Computed values

Pd4LaCa3(001) slab in Amm2, No. 38, slab: large by the study of adsorption in BEEF-vdW (on RPBE's structures) => spread of the adsorption energy of H over BEEF-vdW's ensemble 0.08 eV, spread of the adsorption energy of S over BEEF-vdW's ensemble 0.16 eV, spread of the adsorption energy of H less that of S over BEEF-vdW's ensemble 0.19 eV
Cd4BeTe5 in R3m by r2SCAN meta-GGA => bulk modulus 42 GPa